{"formula": "NbS (niobium monosulfide)", "sg": "No. 194", "case": "starting prototype: wurtzite", "xc": "PET-OMat-S (machine-learned potential)", "energy relative to the NiAs type structure [meV/atom]": 399.9}
{"formula": "VP (vanadium phosphide)", "sg": "No. 109", "xc": "PET-MAD-S 1.6 (machine-learned potential)", "energy relative to the NiAs type structure [meV/atom]": -8.52}
{"formula": "ScTe", "sg": "P-6m2", "xc": "WC", "remark": "doubtful: it includes the strain energy of another functional's geometry", "energy relative to the NiAs type structure [meV/atom]": 70.71}
{"formula": "rock salt magnesium selenide", "xc": "RPA@r2SCAN", "energy relative to the NiAs type structure [meV/atom]": -9.03}